Calculated properties

Formula  Space group  Theory  Result
CsRbIn2Br3F3  R3m, No. 160  PET-MAD-S 1.6 (machine-learned potential)  highest phonon frequency at q = 0 for the cell used in the calculation 415.8 cm⁻¹
zirconium silicate (ZrSiO4)  I4_1/amd, No. 141  DFT (PBE)  highest phonon frequency at q = 0 for the cell used in the calculation 974.4 cm⁻¹
HfZr3O8  I-42m  DFT (PBEsol)  highest phonon frequency at q = 0 for the cell used in the calculation 691.2 cm⁻¹; ΔH_mix relative to ZrO2 (P42/nmc) and HfO2 (P42/nmc) 0.289 meV atom⁻¹
BaSrRuSnO6  I-4, No. 82  SevenNet-0 (machine-learned potential)  highest phonon frequency at q = 0 for the cell used in the calculation 691.0 cm⁻¹
α-gallium oxide  -  DFT (PBEsol)  highest phonon frequency at q = 0 for the cell used in the calculation 669.7 cm⁻¹
ScIn2Cu3O6  C2/m  DFT (PBEsol)  highest phonon frequency at q = 0 for the cell used in the calculation 664.7 cm⁻¹; ΔH_mix relative to ScCuO2 (R-3m) and InCuO2 (R-3m) 22.29 meV atom⁻¹
selenium (Se)  C2, No. 5  PET-OMAD-S+D3(BJ) (machine-learned potential)  highest phonon frequency at q = 0 for the cell used in the calculation 252.2 cm⁻¹
MgZn3SnSiO8  R3m  r²SCAN+D3(BJ)-ATM  highest phonon frequency at q = 0 for the cell used in the calculation 790.7 cm⁻¹; ΔH_mix relative to Mg4SnSiO8 (F-43m) and Zn4SnSiO8 (F-43m) -2.202 meV atom⁻¹
ordered Ta0.5Nb0.5AsO5  P4mm, No. 99  DFT (PBE)  highest phonon frequency at q = 0 for the cell used in the calculation 970.3 cm⁻¹; G_VRH 53.23 GPa; VRH Young's modulus 135.4 GPa
YSc3AlN5  Cm, No. 8  SevenNet-0 (machine-learned potential)  highest phonon frequency at q = 0 for the cell used in the calculation 590.9 cm⁻¹
bismuth niobate (BiNbO4)  Pmn2_1, No. 31  SevenNet-0 (machine-learned potential)  highest phonon frequency at q = 0 for the cell used in the calculation 711.0 cm⁻¹
Ca2ZrRuO6  I4/m, No. 87  SevenNet-0 (machine-learned potential)  highest phonon frequency at q = 0 for the cell used in the calculation 759.5 cm⁻¹
HfGe2Si3N8  Pm, No. 6  PET-OMat-S (machine-learned potential)  highest phonon frequency at q = 0 for the cell used in the calculation 981.1 cm⁻¹
Ga4Al2P3N3  C222, No. 21  DFT (r2SCAN)  highest phonon frequency at q = 0 for the cell used in the calculation 609.6 cm⁻¹; ΔH_mix relative to Ga2AlN3 (I-4m2) and Ga2AlP3 (I-4m2) 191.8 meV atom⁻¹
Y3TlSi  Pm-3m, No. 221  PET-MAD-S 1.6 (machine-learned potential)  highest phonon frequency at q = 0 for the cell used in the calculation 379.0 cm⁻¹
Mg5AlZn2  Amm2, No. 38  SevenNet-l3i5 (machine-learned potential)  highest phonon frequency at q = 0 for the cell used in the calculation 254.7 cm⁻¹
NaLaHf2O6  Imm2, No. 44  DFT (PBEsol)  highest phonon frequency at q = 0 for the cell used in the calculation 800.6 cm⁻¹
Au4Pb2As3Sb  Cm  PET-MAD-S 1.6 (machine-learned potential)  highest phonon frequency at q = 0 for the cell used in the calculation 273.1 cm⁻¹
titanium orthosilicate (TiSiO4)  I4_1md, No. 109  rigid-ion Morse (force field)  highest phonon frequency at q = 0 for the cell used in the calculation 982.6 cm⁻¹
ordered Al0.75Ga0.25P0.5As0.5  R3m, No. 160  r²SCAN+rVV10  highest phonon frequency at q = 0 for the cell used in the calculation 458.5 cm⁻¹
CuAu-ordered In0.5Ga0.5P  P-4m2, No. 115  PET-OMat-S (machine-learned potential)  highest phonon frequency at q = 0 for the cell used in the calculation 350.8 cm⁻¹
YScO3  R3c  DFT (PBE)  highest phonon frequency at q = 0 for the cell used in the calculation 618.3 cm⁻¹
B1 potassium fluoride  -  DFT (PBEsol)  highest phonon frequency at q = 0 for the cell used in the calculation 200.6 cm⁻¹
SnGe2Si  I212121  DFT (PBEsol)  highest phonon frequency at q = 0 for the cell used in the calculation 369.3 cm⁻¹; ΔH_mix relative to Ge3Si (P-4m2) and Sn3Si (P-4m2) 19.89 meV atom⁻¹
CaAu2O4  I4_1/a, No. 88  MACE-MPA-0 (machine-learned potential)  highest phonon frequency at q = 0 for the cell used in the calculation 563.6 cm⁻¹
AlBP2  P-4m2  r²SCAN+D3(BJ)  highest phonon frequency at q = 0 for the cell used in the calculation 680.6 cm⁻¹
Se7S  I4/mmm  PET-OMat-S (machine-learned potential)  highest phonon frequency at q = 0 for the cell used in the calculation 186.4 cm⁻¹
ordered Sc0.25Al0.75N  Pm-3m, No. 221  DFT (LDA)  highest phonon frequency at q = 0 for the cell used in the calculation 729.8 cm⁻¹; ΔH_mix relative to ScN (Fm-3m) and AlN (Fm-3m) 167.0 meV atom⁻¹
ordered LiZnAs0.5P0.5  P-4m2, No. 115  PBEsol+D3  highest phonon frequency at q = 0 for the cell used in the calculation 419.4 cm⁻¹; ΔH_mix relative to LiZnP (F-43m) and LiZnAs (F-43m) 4.508 meV atom⁻¹
Ba2TiHfO6  Fm-3m  DFT (PBEsol)  highest phonon frequency at q = 0 for the cell used in the calculation 789.2 cm⁻¹
Ti2SiO6  C2, No. 5  DFT (PBE)  highest phonon frequency at q = 0 for the cell used in the calculation 1029 cm⁻¹; ΔH_mix relative to SiO2 (P3221) and TiO2 (P3221) 2.820 meV atom⁻¹
ordered Mg0.25Zn0.75O  Pm-3m, No. 221  vdW-DF-cx  highest phonon frequency at q = 0 for the cell used in the calculation 470.9 cm⁻¹; ΔH_mix relative to MgO (Fm-3m) and ZnO (Fm-3m) -9.313 meV atom⁻¹